{"compound": "bare Cu(111) slab", "system": "surface Cu atom (bonded to 9 Cu, and to N of the adsorbate; 0.1 Å above the adsorbate-free surface's top heavy atom) beside intact adsorbed SiH2(NMe2)2, coverage 1.14 per nm²", "method": "r2SCAN+rVV10", "smallest bond length d(Cu–Cu) [angstrom]": 2.50, "longest Cu–Cu bond length [angstrom]": 2.61, "d(Cu–N_ads) [angstrom]": 2.22}